{"formula": "C5H11Cl2O3V", "sg": "P-1, #2", "xc": "r2SCAN+rVV10", "V_zz at the V nucleus [×10²¹ V/m²]": 7.35, "quadrupole asymmetry parameter for vanadium": 0.91, "magnitude of C_Q(V) [MHz]": 9.24, "highest zero-field quadrupole resonance frequency of the V nuclei [MHz]": 1.80}
{"formula": "ScTiMo2C3", "sg": "Cm", "xc": "r2SCAN", "V_zz at the Sc nucleus [×10²¹ V/m²]": -2.74, "quadrupole asymmetry parameter for scandium": 0.55, "magnitude of C_Q(Sc) [MHz]": 14.6, "highest zero-field quadrupole resonance frequency of the Sc nuclei [MHz]": 3.02, "V_zz at the Ti nucleus [×10²¹ V/m²]": -4.32, "quadrupole asymmetry parameter for titanium": 0.88}
{"formula": "KVOF3", "sg": "C2/m, #12", "xc": "r2SCAN+U", "V_zz at the V nucleus [×10²¹ V/m²]": -4.88, "quadrupole asymmetry parameter for vanadium": 0.20, "magnitude of C_Q(V) [MHz]": 6.14, "highest zero-field quadrupole resonance frequency of the V nuclei [MHz]": 1.31, "V_zz at the O nucleus [×10²¹ V/m²]": -2.24, "quadrupole asymmetry parameter for oxygen": 0.68}
{"formula": "CeScBr5", "sg": "P21/m, #11", "xc": "r2SCAN+rVV10", "V_zz at the Sc nucleus [×10²¹ V/m²]": 1.19, "quadrupole asymmetry parameter for scandium": 0.33, "magnitude of C_Q(Sc) [MHz]": 6.35, "highest zero-field quadrupole resonance frequency of the Sc nuclei [MHz]": 1.35}
{"formula": "CsTl2MgF5", "sg": "Immm, #71", "xc": "r2SCAN", "V_zz at the Cs nucleus [×10²¹ V/m²]": 9.41, "quadrupole asymmetry parameter for cesium": 0.67, "magnitude of C_Q(Cs) [MHz]": 0.780, "highest zero-field quadrupole resonance frequency of the Cs nuclei [MHz]": 0.159, "V_zz at the Tl nucleus [×10²¹ V/m²]": 5.94, "quadrupole asymmetry parameter for thallium": 0.55}
{"formula": "Cd2Sn2AsP3", "sg": "C2, #5", "xc": "r2SCAN+rVV10", "V_zz at the Cd nucleus [×10²¹ V/m²]": 3.29, "quadrupole asymmetry parameter for cadmium": 0.38, "V_zz at the Sn nucleus [×10²¹ V/m²]": 0.57, "quadrupole asymmetry parameter for tin": 0.38, "V_zz at the As nucleus [×10²¹ V/m²]": -15.9, "quadrupole asymmetry parameter for arsenic": 0.67}
{"formula": "Fe5RuAl6", "sg": "P2/m, #10", "xc": "r2SCAN", "V_zz at the Ru nucleus [×10²¹ V/m²]": -1.50, "quadrupole asymmetry parameter for ruthenium": 0.47, "magnitude of C_Q(Ru) [MHz]": 16.7, "highest zero-field quadrupole resonance frequency of the Ru nuclei [MHz]": 4.81}
{"formula": "Rh3Ga2Al2", "sg": "R-3m, #166", "xc": "r2SCAN", "V_zz at the Ga nucleus [×10²¹ V/m²]": -6.54, "quadrupole asymmetry parameter for gallium": 0.00, "magnitude of C_Q(Ga) [MHz]": 27.1, "highest zero-field quadrupole resonance frequency of the Ga nuclei [MHz]": 13.5, "V_zz at the Al nucleus [×10²¹ V/m²]": 2.02, "quadrupole asymmetry parameter for aluminum": 0.00}